Task: estimate the r2SCAN+U result for Fe4Ti2O9 (space group Cc, No. 9).
Answer: calculated density 4.92 g cm⁻³ and E_hull (compound itself excluded from the hull) 27 meV per atom

Q: What does r2SCAN+U give for Mn5V4O12 (space group C2/c, No. 15)?
A: The net magnetic moment μ is 0.14 μB per atom.

Q: What does DFT (r2SCAN) give for the (100) face of TiIn (space group P4/mmm, No. 123)?
A: The work function Φ is 3.65 eV.

Q: What does r2SCAN+rVV10 give for CsNa2Sb (space group Pmmn, No. 59)?
A: The elastic shear modulus is 7 GPa and the Young modulus is 18 GPa.

Q: What does PBEsol+DMFT at 600 K with U = 3.8 eV, paramagnetic give for MgMo2O4 (space group Fd-3m) (u: 3.8, double counting: following, bands: pbesol, kelvin: 600)?
A: The PM-state E_gap (DMFT) is 0.0 eV, the largest long-lived local moment along one axis in paramagnetic DMFT is 1.45 Bohr magnetons and the largest instantaneous local magnetic moment along one axis from DMFT is 2.17 Bohr magnetons.

Task: estimate the hybrid DFT (HSE06) result for Ca4HgO5 (space group C2/m).
Answer: calculated band gap Eg 2.92 eV

Task: estimate the DFT (r2SCAN) result for As2Te2Se (space group P21/c, No. 14).
Answer: incompressibility 15 GPa

Task: estimate the DFT (r2SCAN) result for ScMgIn (space group P63/mmc, No. 194).
Answer: critical strain at the ideal tensile strength 28 % and σ_ideal (tension ∥ c) 11.5 GPa

Q: What does AFQMC on cohesion (with the RPA's size correction) give for Rb2TeS4 (space group C2/m, No. 12)?
A: The AFQMC cohesive energy is 3.009 eV/atom and the correlation fraction of the cohesive energy (E_coh^corr/E_coh) is 55 %.

Q: What does Boltzmann equation in PET-MAD, on a structure that the potential relaxed and DFT didn't give for CaCu2S2 (space group P-3m1, No. 164) (temperature: 300)?
A: The avg. phonon linewidth/frequency (300 K, BTE, ML potential) is 8.90 %.

Task: estimate the DFT (r2SCAN) result for CuPdS2 (space group Pmna).
Answer: net magnetic moment μ 0.00 μB per atom

Task: estimate the r2SCAN+rVV10 result for magnesium metaborate (MgB2O4) (space group C2/c, No. 15).
Answer: formation energy from the elements -2.78 eV/atom